We ran PET-OMAD-S (machine-learned potential) on δ′-Ti2N (-1% biaxial strain in the (100) plane) and found that its energy relative to the unstrained structure is 2.538 meV/atom and its average in-plane stress (tensile positive) is -3.289 GPa.

We ran r2SCAN+D3(BJ)-ATM on PtBaNa2O4 (space group I-4m2, tetragonal) and found that its calculated E_g is 0.0 eV.

We ran r²SCAN on Ti2Te (space group P63/mmc) and found that its density of states within about 0.2 eV of the Fermi energy is 0.720 states/eV per atom.

We ran r²SCAN on BaO4IBr (space group Aea2, orthorhombic) and found that its mean separation ⟨d⟩ between iodine and its 2 closest neighbors is 1.869 Å.

We ran PBEsol on SrCaN12 (space group F222) and found that its arithmetic mean of the Voigt and Reuss shear moduli is 21.15 GPa, its Young's modulus (Voigt–Reuss–Hill average) is 54.87 GPa, its highest zone-center phonon frequency of the computed cell is 2170 cm^-1, its excess enthalpy over a mechanical mixture of Fddd SrN6 and Fddd CaN6 is 1.893 meV/atom, its polycrystalline Poisson's ratio ν (Hill average) is 0.297 and its polycrystalline P-wave velocity is 5.369 km/s.

When BaVNiP2 (space group I-4m2) (+1.6% biaxial strain in the (110) plane, other dimensions held) is calculated with HSE06, the net magnetization is 0.2 Bohr magnetons per atom.

When Zn2HgMgTe4 (space group P-4m2, tetragonal) is calculated with HSE06 (remark: without LO-TO splitting), the highest optical phonon frequency at Γ is 282 cm^-1.

When CrCoF6 (space group R-3, rhombohedral) is calculated with PBEsol (remark: not the ground state), the net magnetization is 0.7 Bohr magnetons per atom.